When Mg2CdZnSe4 [Cm, monoclinic] is calculated with vdW-DF3-opt1, the ΔEf is -0.93 eV per atom. We ran DFT-PBEsol on InAl3P3As [Pmm2, orthorhombic] (remark: without LO-TO splitting) and found that its highest phonon wavenumber at q = 0 (without LO–TO splitting) is 438 cm⁻¹. When SrSiN2 [I-42d] is calculated with GLLB-SC (remark: doubtful), the CBM effective mass is 1.08 m₀. We ran WC on BaSr2As2 [P-3m1, trigonal] and found that its maximum phonon frequency at Γ (simulation cell) is 159.9 cm⁻¹. When Li2CdSnSe2Te2 [C2, monoclinic] is calculated with DFT-r2SCAN, the lattice parameter along the a axis is 13.77 Å, the b is 6.164 Å, the lattice parameter c is 6.138 Å, the calculated density is 4.654 g cm⁻³, the mean nearest-neighbor separation is 2.609 Å and the lattice parameter β (conventional cell) is 115.6 deg. We ran r2SCAN+D3(BJ) on In4SeS3 [Cm] (+1% biaxial strain in the (100) plane, other dimensions held) and found that its wavenumber of the lowest-lying optical phonon at the Brillouin zone centre (negative if imaginary) is 45.68 cm⁻¹. We ran DFT-PBEsol on AlIn3S2Se4 [Cm, monoclinic] and found that its G_VRH is 8.31 GPa, its aggregate Young's modulus Y (VRH) is 21.86 GPa, its Poisson's ratio (Voigt–Reuss–Hill average) is 0.315, its longitudinal sound velocity vl (polycrystalline) is 2.788 km/s and its vt (polycrystal) is 1.448 km/s. We ran BEEF-vdW on MgCdS2 [P3m1, trigonal] and found that its volume per atom is 24.8 Å³ per atom.